Calculated properties

When Pb3Nb2TiO9 (space group P-3m1) is calculated with HSE06 hybrid DFT, the atomic volume is 13 Å^3/atom.
When MgCo6GaC2 (space group Fm-3m) (-1.5% uniaxial strain along [111]) is calculated with PET-OMat-S (machine-learned potential), the atomic volume is 10 Å^3/atom.